Simulation summary

[rSCAN] marcasite iron disulfide (space group No. 58), (1 0 0) face, 4.4 Å thin film (remark: doubtful): work function φ = 4.83 eV
[PBEsol] Ba2MgGa7 (space group P-4m2): average DOS within approximately ±0.4 eV of the Fermi level = 0.302 states/eV per atom
[r²SCAN] tetragonal YSc₂GaC (space group No. 123): mean atomic volume = 19.5 Å³ per atom
[PBEsol] L12 Fe₃Ni (space group No. 221), (1 1 1) face, 4.0 Å thin film: average DOS within approximately ±0.2 eV of the Fermi level = 1.150 states/eV per atom, DOS spin polarization near E_F = -71.70 %, maximum site-projected spin moment = 2.684 μB
[r2SCAN+SOC] triclinic Ba₃MgAg₃ (space group No. 2): average DOS within approximately ±0.4 eV of the Fermi level = 0.678 states/eV per atom
[HSE12s] cubic MgIrRhAl (space group No. 216): average DOS within approximately ±0.4 eV of the Fermi level = 0.228 states/eV per atom
[PBEsol] YCuP (space group I41md), (110) surface, 6.9 Å film: average DOS within approximately ±0.2 eV of the Fermi level = 0.458 states/eV per atom
[r²SCAN] triclinic Pb₃S₂Te (space group No. 2), Br_Te, 1 out of 4: cell parameter a = 4.371 angstrom, cell length b = 7.537 angstrom, unit-cell parameter c = 11.49 angstrom, average nearest-neighbor distance at the 6-coordinate dopant site = 3.262 angstrom, volume change per atom = 0.176 %
[r2SCAN+rVV10] tetragonal La₄Cu₂O (space group No. 139), (1 0 0) face, 12.3 Å thin film: work function φ = 2.60 eV
[AM05] hexagonal Hf₆RhSn₂ (space group No. 189), Sn_Hf⁰ (13-fold site), 27-atom supercell, referenced to the pure elements (remark: doubtful: it includes the strain energy of another functional's geometry): ΔE_f = 0.97 eV
[r²SCAN] cubic Hf₂Pd (space group No. 227): average DOS within approximately ±0.4 eV of the Fermi level = 0.881 states/eV per atom
[AM05] ferroelectric lithium tantalate (space group No. 161), Ca_Li, 1 out of 8 (remark: doubtful: it includes the strain energy of another functional's geometry): energy of substitution = -0.74 eV
[PBEsol] tetragonal CaPtZnAl₂ (space group No. 107), Au_Zn, 1 out of 9: energy of substitution = -0.90 eV
[r²SCAN] Mn2FeCo (space group I4/mmm), (100) surface, 5.2 Å film (remark: doubtful): work function φ = 4.66 eV
[PBEsol] Mg4Pt5Cu (space group P4/mmm): ΔE_f = -0.68 eV atom⁻¹
[r2SCAN+D3(BJ)] trigonal W₂V₂S₇Se (space group No. 156), Cl_S (site 6 of 7), 1 out of 21 (remark: doubtful: it includes the strain energy of another functional's geometry): energy of substitution = -0.38 eV
[rVV10] orthorhombic BaSeS (space group No. 63): ΔE_f = -1.49 eV atom⁻¹
[PBEsol] BaBe2ZnB2O6F2 (space group P-3), N substituting for O, 16.7% N: net spin magnetisation per cell = 1 μB, maximum site-projected spin moment = 0.457 μB
[optB88-vdW] orthorhombic YPtSi (space group No. 62): average DOS within approximately ±0.4 eV of the Fermi level = 0.411 states/eV per atom
[r²SCAN] MgScAu4Al2 (space group R-3m), neutral Au-on-Sc antisite, 32-atom cell, from the pure elements: ΔE_f = 2.35 eV
[HSE12s+SOC] monoclinic ZrTi₂Nb₆ (space group No. 12), (0 0 1) face, 14.0 Å thin film: work function φ = 4.49 eV
[WC] tetragonal Cu₂MnSiS₄ (space group No. 121), (1 0 0) face, 7.9 Å thin film: calculated E_g = 0.00 eV
[PBEsol+DMFT] LiNbO3-type MgTiO3 (space group R3c), Mn substituting for Ti, 25% Mn: max. long-lived d moment (PM state) = 2.948 μB, maximum equal-time d-shell moment = 3.150 μB
[HISS] LiLa2NbO6 (space group P21/c), (010) surface, 5.8 Å film (remark: doubtful: it includes the strain energy of another functional's geometry): surface energy γ = 1.09 J m-2